First-principles data

crystal, symmetry, system, method, remark, result
NaO3 (sodium ozonide), Imm2, "(110) facet, 13.4 Å slab", TM, -, work function 4.3 eV
ZnScMg2, I4/mmm, -, MACE-MPA-0 (machine-learned potential), -, elastic stiffness constant C44 46.35 GPa; VRH Poisson's ratio 0.249; polycrystalline longitudinal elastic wave velocity v_l 5.189 km s⁻¹; v_t (polycrystal) 2.998 km s⁻¹; Debye temperature from elastic constants 361.7 K
HfIrGe, Pnma, "neutral Hf vacancy, 24-atom cell, from the pure elements", PET-OMAD-S (machine-learned potential), -, formation energy E_f 3.0 eV
WB2 (tungsten diboride), R-3m, "neutral boron monovacancy (V_B), supercell size: 36 atoms, chemical potential limit: B-rich", GGA-PBEsol, -, formation energy E_f 3.8 eV
RuB (ruthenium monoboride), P-6m2, "(11-20) facet, 5.7 Å slab", r²SCAN, -, mean distance to the closest neighbouring atom 2.071 angstrom; film thickness measured between the outermost atomic centers 4.252 angstrom; minimum nearest-neighbour distance 2.028 angstrom
reidite (ZrSiO4), I41/a, "H substituting for O, 1 in 16", r2SCAN+rVV10, -, total spin moment per cell 1 Bohr magnetons; maximum local spin moment 0.257 Bohr magnetons
Ga2SeS, R3m, "two-dimensional structure, 2L", PBEsol+D3(BJ)+SOC, doubtful, CBM depth below vacuum 3.7 eV
Bi4Sc5Se (110) surface, I4/mmm, 11.7 Å slab, GGA-PBEsol, -, calculated bandgap 0.0 eV
Al8CuAgW2, P312, "neutral aluminum monovacancy (V_Al) (next to 1 Ag, 8 Al, 1 Cu and 2 W), cell size N_atoms = 36", r²SCAN, -, density of states within about 0.4 eV of the Fermi energy 0.496 states/eV per atom
GaCu2Pt5, Pbam, -, PET-OMAD-S (machine-learned potential), without LO-TO splitting, highest Γ-point phonon frequency 214 1/cm
Ti4GaAlN2, P-6m2, "neutral Ti vacancy (site 2 of 2), 32-atom cell, from the pure elements", MS1, doubtful: it includes the strain energy of another functional's geometry, formation energy E_f 3.3 eV
MgGaScO4, R3m, "magnesium-site silver (Ag_Mg), sublattice concentration 1/4", r²SCAN, -, calculated widest gap in the density of states around E_F 1.852 eV; calculated electronic gap between occupied and empty levels 0.493 eV